amorphous gallium-zinc oxide (1:5 Ga:Zn), Zn atom (bonded to 4 O; 3.00 Å from the defect) at an O vacancy with one H 2.1 Å away (charge -1; as H on metal; the missing O was bonded to 1 Ga and 2 Zn; the metals nearest to the vacant site are Ga at 1.4 Å, Zn at 1.7 Å, Zn at 1.7 Å, Zn at 2.9 Å and Ga at 3.2 Å)
functional: LAK on r2SCAN geometries
remark: such values missed their lab check; a learned potential made the glass; metals trap two of the electrons, and in HSE06 such forms are almost never as stable as charge +1; the sign means little, as η is near 1
quadrupole coupling C_Q of ⁶⁷Zn: 20.3 MHz

amorphous indium-zinc oxide (1:5 In:Zn), Zn atom (bonded to 4 O at 1.91 to 2.06 Å), no defects, quench #5
functional: r2SCAN
remark: such values missed their lab check; a learned potential made the glass
quadrupole coupling C_Q of ⁶⁷Zn: 16.1 MHz
field-gradient asymmetry η: 0.21

amorphous indium-zinc oxide (1:2 In:Zn), Zn atom (bonded to 4 O at 1.94 to 1.97 Å), no defects, quench #3
functional: r2SCAN
remark: such values missed their lab check; a learned potential made the glass
quadrupole coupling C_Q of ⁶⁷Zn: 9.2 MHz
field-gradient asymmetry η: 0.41

amorphous gallium-zinc oxide (1:2 Ga:Zn), Zn atom (bonded to 4 O; 3.67 Å from the defect) at an O vacancy (charge +2; the missing O was bonded to 1 Ga and 3 Zn; nearest metals Zn at 2.1 Å, Ga at 2.3 Å, Zn at 2.5 Å, Zn at 2.7 Å and Zn at 2.9 Å)
functional: r2SCAN
remark: such values missed their lab check; a learned potential made the glass; includes a lasting rearrangement of the glass
quadrupole coupling C_Q of ⁶⁷Zn: 47.6 MHz
field-gradient asymmetry η: 0.38